InGaB2As4 (Amm2, No. 38); HSE06 hybrid DFT; E_form 0.0 eV/atom
Sr3Bi2Se4Te2 (R-3m, No. 166); GGA-PBEsol (remark: doubtful: it includes the strain energy of another functional's geometry); E_form -1.2 eV/atom
Na2LiSbS4 (P-42m, No. 111); r2SCAN meta-GGA; E_form -0.9 eV/atom
K2WOCl5 (I4mm); GGA-PBEsol; E_form -1.6 eV/atom